DFT results

Q: What does PET-MAD-S 1.6 (machine-learned potential) give for Mg2Rb2PSb [P4mm, no. 99]?
A: The formation energy is -0.7 eV/atom.

Task: estimate the SevenNet-l3i5 (machine-learned potential) result for Cd4Mg2Se3STe2 [C2].
Answer: formation energy -0.7 eV/atom

Q: What does vdW-DF3-opt2 give for SnInAg10 [C2/m, no. 12]?
A: The formation energy is 0.0 eV/atom.

Task: estimate the PBEsol result for La4Se3SF4 [Fmm2, no. 42].
Answer: formation energy -3.0 eV/atom

Q: What does RPA@r²SCAN give for NaICl2 [R-3m]?
A: The formation energy is -1.0 eV/atom.

Task: estimate the PBEsol result for Nb6PdPt [Pm-3].
Answer: formation energy -0.3 eV/atom

Task: estimate the vdW-DF2 result for TlRb5C2O6F2 [Pm, no. 6].
Answer: formation energy -2.1 eV/atom

Q: What does PBEsol give for Ti4SiCN2 [Pmm2]?
A: The formation energy is -0.9 eV/atom.

Q: What does PBEsol give for SrPbBr4 [P4/mmm]?
A: The formation energy is -1.7 eV/atom.

Q: What does r2SCAN give for Al2ZnMgSr [I-4m2, no. 119]?
A: The formation energy is -0.2 eV/atom.

Task: estimate the SevenNet-0 (machine-learned potential) result for PbMn3 [Pm-3m, no. 221] (remark: not the ground state).
Answer: formation energy 0.4 eV/atom

Task: estimate the r²SCAN+rVV10 result for AlCuNiTi [P6_3mc, no. 186].
Answer: formation energy -0.4 eV/atom